{"formula": "BaSnS3", "sg": "Pnma", "xc": "DFT (PBE)", "formation enthalpy [eV/atom]": -1.12}
{"formula": "orthorhombic potassium phosphate tribasic", "sg": "Pmn2₁, orthorhombic", "xc": "DFT (PBE)", "formation enthalpy [eV/atom]": -2.14, "measured": "K3PO4 (Pnma): formation enthalpy = -2024 kJ/mol (298 K)"}
{"formula": "tetragonal Cs₂NiMnCl₆", "sg": "P4/mmm, tetragonal", "xc": "r2SCAN+U+rVV10", "formation enthalpy [eV/atom]": -1.76}
{"formula": "triclinic LiV₃(BO₃)₂(CO₃)₂", "sg": "P1̄, triclinic", "xc": "r2SCAN meta-GGA", "formation enthalpy [eV/atom]": -2.26}
{"formula": "rhombohedral Rb₃Ag₃P₂", "sg": "R3̄m, rhombohedral", "xc": "HSE06 hybrid DFT", "formation enthalpy [eV/atom]": -0.35}
{"formula": "orthorhombic magnesium manganite", "sg": "Imma, orthorhombic", "xc": "DFT (PBE)", "formation enthalpy [eV/atom]": -1.95}
{"formula": "BaCd2P2", "sg": "I41/amd", "xc": "DFT (PBE)", "formation enthalpy [eV/atom]": -0.48}
{"formula": "monoclinic lithium metagermanate", "sg": "C2/c, monoclinic", "xc": "r2SCAN meta-GGA", "formation enthalpy [eV/atom]": -2.13}